{"formula": "Sr₂HfO₄", "sg": "Pbam, no. 55", "xc": "N12-SX", "calculated minimum vertical band gap [eV]": 5.227}